DFT results

compound	space group	system	functional	remark	result
otherwise clean mixed-dimer InP(001)-(2×4) surface	-	reaction AsH3(g) + CH3* → AsH2* + CH4(g) (exchange with a surface group; the molecule's H atom bonds to the surface group's C atom, and the rest of the molecule stays on the surface) at a surface In atom, neighbouring P capped by H, 2.77 nm² simulation cell	HSE06-D3(BJ)//r²SCAN+rVV10	not checked against measurements	activation barrier relative to the adsorbed state 1.28 eV; transition-state energy relative to the separated reactants 0.86 eV; backward barrier from the adsorbed products 2.26 eV; maximum uphill energy along the full pathway through desorption, from any state to any later one 1.28 eV
gas-phase reaction TaCl5(CO) → TaCl5 + CO	-	-	a collision-limit estimate on ωB97M-V//PBE0-D3(BJ)	not checked against measurements; at the collision or kT/h limit	upper-bound log10 k(p→∞) at 200 °C, with k in s⁻¹ 13.0
cyclic CH(SiH3)CHCHCHCH adsorbed on Si-terminated TaSi2(10-12)	-	-	rev-vdW-DF2	an adsorbed state has a lower form, perhaps behind a barrier; some starts fell apart, so it may be short-lived	vibrational zero-point energy change accompanying adsorption 0.02 eV; q_Bader(ads) -1.28 e; Δφ on adsorption at 1.53 nm² per adsorbate -0.40 eV; upper end of the adsorbate's harmonic vibrational spectrum 3113 1/cm
gas-phase ligand exchange between SiHCl3 and AlCl3 to form SiCl4 and AlHCl2	-	-	transition-state theory with Eckart tunneling on ωB97M-V//ωB97X-D3(BJ)	not checked against measurements	log10 of the high-pressure-limit rate constant (cm³ molecule⁻¹ s⁻¹) at 100 °C -27.1; log10 of the high-pressure-limit rate constant (cm³ molecule⁻¹ s⁻¹) at 200 °C -24.5; log10 of the high-pressure-limit rate constant (cm³ molecule⁻¹ s⁻¹) at 300 °C -22.8; log10 of the high-pressure-limit rate constant (cm³ molecule⁻¹ s⁻¹) at 400 °C -21.6
SiH2 adsorbate on a bare m-ZrO2(-111) slab	-	adsorbed without dissociation, 0.75/nm²	r²SCAN+rVV10	a bond of the surface opens	total Bader charge summed over the adsorbate atoms, net of nuclear charge 1.64 e; adsorption-induced vacuum level shift -0.18 eV
acetone adsorbed on amorphous HfO2 with 6.7 OH per nm²	-	coverage 0.84 per nm², intact	r²SCAN+rVV10	one small patch, and a learned potential made the glass; a bond of the surface opens	min. d(O–Hf), adsorbate O to surface Hf 2.15 Å; min. d(C–O), adsorbate C to surface O 1.46 Å; largest change in C-O bond length on adsorption 0.189 Å
amorphous InGaZnO4	-	O atom (bonded to 1 In, 1 Ga and 1 Zn; 2.93 Å from the defect) at interstitial H (charge -1; as H on metal; nearest metals In at 1.8 Å, Zn at 2.0 Å, Ga at 2.9 Å, Ga at 3.0 Å and Ga at 3.2 Å)	r²SCAN	such values missed their lab check; a learned potential made the glass; usually not the lowest form at this charge; includes a lasting rearrangement of the glass	¹⁷O quadrupole coupling constant (C_Q) 5.25 MHz; quadrupolar asymmetry parameter η_Q 0.81
ZrSiO4	I41/amd	vacancy of Zr, charge +1, spin 1/2, about C1 symmetry, nucleus: Zr with 8 O at 2.00 to 2.38 Å, 2.38 Å from the atom with the most spin	DD-PBE0 on HSE06 geometries	the state is in doubt	∫(ρ↑ − ρ↓) dV over the atom's Voronoi cell -0.009 electrons
a-Al2O3 (7.2 OH/nm²)	-	HfCl4 adsorbed on a full inhibitor layer of (dimethylamino)trimethylsilane (bound by SiMe3(NMe2) + H* → SiC3H9* + C2H7N; 2.7 per nm²), cell footprint 1.11 nm²	transition-state theory on ωB97M-V//r²SCAN+rVV10	not checked against measurements; one patch of a glass that a learned potential made; the slab has a lower form; with estimated vibrations	activation energy of non-dissociative desorption at 250 °C (Arrhenius) 1.07 eV; log10 of the rate coefficient for molecular desorption in s⁻¹ at 150 °C 5.8; log10 of the rate coefficient for molecular desorption in s⁻¹ at 250 °C 8.2; log10 of the rate coefficient for molecular desorption in s⁻¹ at 350 °C 9.9
epitaxial Co strained to the in-plane lattice of V(110)	-	-	GGA-PBEsol	the same calculation in r2SCAN+rVV10 missed its lab check on wetting	layer 1 addition energy per atom, relative to the equilibrium bulk metal (negative: wets) -0.17 eV; ΔE_f (ML 2) per atom vs. unstrained bulk metal 0.28 eV; γ(1 ML/substrate) − γ(bare substrate), with μ_metal = E_bulk -0.45 J m-2; average energy per atom to desorb the whole first monolayer as free atoms 5.99 eV; first-monolayer subsurface energy relative to the surface overlayer, per atom (negative if burial is favoured) 0.20 eV
BPSG (Si28B6P4O75 model, Si:B:P = 14:3:2)	-	one N2 molecule, guest stationary in the most stable position of one cell, its centre 2.88 Å from the nearest atom of the empty glass, nearest guest–host pair N–O at 2.84 Å	r²SCAN+rVV10	the glass is a bond-switching model	rigid-host harmonic ω_max of the guest 2490 1/cm; 2nd highest harmonic frequency from the guest-only partial Hessian 150 1/cm; 3rd highest harmonic vibrational wavenumber of the guest in the rigid glass 150 1/cm; 4th highest harmonic frequency of the guest (host atoms fixed) 100 1/cm; 5th highest harmonic frequency of the guest (host atoms fixed) 80 1/cm; 6th highest harmonic frequency of the guest (host atoms fixed) 50 1/cm
Si dangling bond (three C back bonds) near the interface of SiO2 with the polar faces of 4H-SiC	-	0.8 Å into the 4H-SiC from interface 1, the Si face, (0001), of 4H-SiC against SiO2, total charge 0, reaction: Si• + HF → Si-F + H	HISS + transition-state theory with a kT/h prefactor	one path at one site in one model; the released atom ends up bonded, not free; more than one step, with one saddle converged; not checked against measurements	base-10 logarithm of the zero-point-corrected forward rate in s⁻¹ at 125 °C -2.0; base-10 logarithm of the zero-point-corrected forward rate in s⁻¹ at 400 °C 4.3; log10 of the ZPE-corrected reverse rate constant in s⁻¹ at 125 °C -27.0; log10 of the ZPE-corrected reverse rate constant in s⁻¹ at 400 °C -10.5
p(2×2) asymmetric-dimer phase of bare Si(100)	-	band of the skeletal bend at CH2 bonded to C and N (one mode per cell) at the reacting site after the step Hf(NEtMe)4 → Hf(NEtMe)3* + NEtMe*, cell covering 1.2 square nanometres	rev-vdW-DF2	not checked against measurements; the product may have lower forms	IR intensity per cell from the dynamic dipole normal to the surface 0.3 km/mol
bare NiSi(010), in the setting Pnma, whose b is the shortest axis	-	O atom (bonded to C, and to Si of the surface) of intact adsorbed CO2, coverage 0.89 per nm²	RPBE ΔSCF on r²SCAN+rVV10 geometries	not checked against measurements; the thin slab distorts; the surface is metastable, as it has a lower form	ΔE_B(O 1s) relative to C-bonded O in CO2 gas with the surface's pre-adsorption work function added -5.39 eV
In adatom on suspended graphene with a V_4 vacancy (a C atom plus its three nearest neighbours)	-	-	rev-vdW-DF2 on r²SCAN+rVV10 geometries	the same calculation in r2SCAN+rVV10 missed its lab check	E_b at the lowest-energy site, relative to the free atom (positive = bound) 2.34 eV; energy change from an adatom on the pristine sheet to the most stable site -1.39 eV
gas-phase reaction CH3CH2SH + Si(NH2)(OSiH3)3 → NH3 + Si(OSiH3)3(SCH2CH3)	-	second reactant: a molecular model of an amino group on oxide; surface modeled: silicon oxynitride	PW6B95-D3(BJ)//ωB97X-D3(BJ)	not checked against measurements	enthalpy of reaction at 298 K 5.3 kJ mol⁻¹
W vacancy in a stack of orthorhombic Hf0.5Zr0.5O2 between W(001) electrodes with 6.0 more O per nm²	-	at interface 1, in the electrode monolayer next to the oxide, with 2 O–defect and 6 W–defect bonds, 7.5×10¹³ cm⁻²	r²SCAN	one site in one model; includes another atom's leaving its site	closest O-O approach across the vacancy 2.67 Å
bare Ta(110) surface	-	O atom (in OH; bonded to H, and to 3 Ta of the surface) of reacted acetic acid (split into C2H3O (on Ta) and OH (on Ta)), 0.81 nm⁻² coverage	r²SCAN on r²SCAN+rVV10 geometries	other products may be lower	initial-state Bader charge of O (no core hole) -1.38 e; atoms-in-molecules (AIM) charge on O with the core vacancy present and its charge counted -0.95 e; number of electrons gained by the adsorbate on core-hole formation from Bader analysis, which overestimates the charge transfer 0.45
OsAl	Pm-3m	Al on Os's site	PBEsol + defect scattering theory	not checked against measurements; spin-orbit coupling would change it	dilute-limit defect resistivity per at.% 7.69 μΩ cm per at.%
bare Ge(100), with buckled dimers (p(2×2))	-	C atom (in CO; bonded to O, and to Ge of the surface) of reacted Mo(CO)6 (split into C5MoO5 (on Ge) and CO (on Ge)), coverage 0.78 per nm²	HSE06 ΔSCF on r²SCAN+rVV10 geometries	not checked against measurements; other products may be lower; less sure, as electrons probably drifted into a level that the hole pulls down	core-level C 1s binding-energy shift (relative to C bonded to O and Mo in gaseous hexacarbonylmolybdenum) -1.75 eV
wurtzite ZnO doped with Al (12.5% of cation sites), charge-compensated by cation vacancies (6.25% of cation sites)	-	0 GPa, Zn39Al6O48 quasirandom supercell, single configuration, one polar domain	r²SCAN+rVV10	this method missed its lab check	d33 14.2 pm/V; d31 -6.8 pm/V; d15 -13.0 pm/V; d33,f of a substrate-clamped film along the c axis 7.19 pm/V
HfCo6Ge6	P6/mmm	after r2SCAN structural relaxation	PBEsol + Boltzmann transport with a constant mean free path	the same calculation in r2SCAN missed its lab check; so anisotropic that a polycrystal's value can lie far from the mean	low-field ordinary Hall constant at 295 K for a field applied along the a direction (positive if hole-like) 0.517 ×10⁻¹⁰ m³/C; weak-field ordinary Hall constant at 295 K for a c-axis field (positive if hole-like) 5.05 ×10⁻¹⁰ m³/C; ordinary R_H at 295 K (low-field limit, directional average, negative if electron-like) 2.03 ×10⁻¹⁰ m³/C
Mo	Im-3m	under uniaxial compression along [100], all other stress components relaxed	r²SCAN	-	dilatation ΔV/V_0 at an applied compressive strain of 0.8% -0.4 %; dilatation ΔV/V_0 at an applied compressive strain of 2% -1.0 %; dilatation ΔV/V_0 at an applied compressive strain of 4% -2.0 %; dilatation ΔV/V_0 at an applied compressive strain of 6% -2.9 %; dilatation ΔV/V_0 at an applied compressive strain of 8% -3.6 %; dilatation ΔV/V_0 at an applied compressive strain of 10% -3.8 %
zinc-blende AlAs	F-43m	Ti_Al center, +1 charge state, 1 × 10²⁰ defects per cm³, excluding phonon scattering by free carriers	PBEsol (partly with r²SCAN force constants) + T-matrix and Boltzmann transport	the same calculation in r2SCAN missed its lab check on dopants that give free carriers; the defect's scattering is probably a little low	relative reduction in κ_ph (300 K) 52 %; extra thermal resistivity at T = 300 K 15 m K/kW
gaseous Ru(EtCp)(CO)	-	name: carbonyl(ethylcyclopentadienyl)ruthenium	binary-encounter-Bethe (BEB) theory on Hartree-Fock orbitals with an ωB97M-V threshold	not checked against measurements; Hartree-Fock's electronic state may differ from DFT's	Maxwellian electron-impact ionization rate coefficient at T_e = 2 eV 1.2e-15 m³/s; Maxwellian electron-impact ionization rate coefficient at T_e = 3 eV 6.7e-15 m³/s; Maxwellian electron-impact ionization rate coefficient at T_e = 5 eV 3.6e-14 m³/s; Maxwellian electron-impact ionization rate coefficient at T_e = 10 eV 1.7e-13 m³/s
gaseous AsOI	-	name: iodooxoarsenic	r²SCAN-D4//ωB97X-D3(BJ)	not checked against measurements	vertical ionization energy 9.83 eV; adiabatic ionisation potential (AIP) 9.56 eV; adiabatic electron affinity 2.03 eV
the gas-phase dissociative electron attachment e⁻ + Pd(hfac)2 → Pd(hfac)⁻ + hfac	-	hfac: hexafluoroacetylacetonato	ωB97M-V//ωB97X-D3(BJ)	not checked against measurements	thermochemical threshold at 0 K 1.53 eV
H-covered Si(001)-2×1, with its top two layers of Ge	-	reaction H* + H* → H2(g) (recombinative desorption; both atoms leave one Ge atom) with both atoms from the first of two neighbouring top atoms that aren't dimerised (GeH-H and GeH-H), 2.36 nm² cell	ωB97M-V//r²SCAN+rVV10 with a CCSD(T) cluster correction	r2SCAN+rVV10 missed its lab check on barriers	forward activation energy 1.82 eV; backward barrier from the adsorbed products 0.56 eV
the gas-phase dissociative electron attachment e⁻ + SiCl2(NCO) → SiCl(NCO)⁻ + Cl	-	-	PBE0-D3(BJ)//ωB97X-D3(BJ)	not checked against measurements	thermochemical threshold at 0 K 1.71 eV
solid form of Al(C4H10O)Cl3 containing the C4H10O moiety (SMILES CCOCC)	-	4 formula units per primitive cell of the P21/c molecular crystal	rev-vdW-DF2	this method missed its lab check on differences between like compounds; probably too high, as the crystal has no thermal expansion or disorder	molar sublimation entropy Δ_subS_m(298 K, 1 bar) 201 J/(mol K)
the gas-phase dissociation GaH2(OtBu)⁺ → GaH2⁺ + OtBu	-	-	ωB97M-V//ωB97X-D3(BJ)	not checked against measurements	E_diss at 0 K 2.04 eV
gallium zinc oxide (amorphous, 2 Ga per 1 Zn)	-	O atom (neighbours Ga at 1.87 Å (which has 5 O), Ga at 1.92 Å (5 O), Zn at 1.93 Å (3 O); 1.81 Å from the defect) at an O vacancy holding one H (charge 0; as H on metal; the missing O was bonded to 2 Ga and 1 Zn; nearest metals Ga at 1.9 Å, Ga at 2.0 Å, Zn at 2.1 Å, Ga at 2.6 Å and Zn at 3.1 Å)	HSE06 on r²SCAN geometries	a learned potential made the glass; this form is never the stable one in HSE06	site-projected s spin magnetisation (PAW sphere) 0.009 electrons; p-orbital spin population in the atom's PAW sphere 0.084 electrons